Calculations on Al1 K1 Te2 in No. 140 with r2SCAN+rVV10 yield a lowest optical vibration at Γ of 62 cm⁻¹ and a highest vibration at Γ, with the longitudinal shift of 345 cm⁻¹. Calculations on Ag2 In1 Lu1 in No. 225 with r2SCAN yield a volume of 20.2 Å³ per atom. Calculations on Ba5Mg44P10 in Cmmm with r2SCAN yield a net moment of 0.00 μB per atom. With r2SCAN+rVV10, we obtain for Pd1 S4 Se2 Zr2 in No. 12 a net moment of 0.00 μB per atom.